First-principles data

crystal; symmetry; method; result
In₃MoO₆; R3, #146; HSEsol; "largest atomic moment 1.69 μB; magnetisation 0.00 T; lead of parallel spins over the best other order -7 meV per magnetic atom"
vanadium(IV) selenide; Pnnm, #58; r²SCAN+D4; "shear modulus 46 GPa; Young's modulus 116 GPa"
Pt2Si3; P63/mmc; DFT (r2SCAN); net magnetic moment 0.00 μB per atom
Zn₂GaO₂(AsO₄); P2₁/m, #11; r²SCAN+rVV10; net magnetic moment 0.00 μB per atom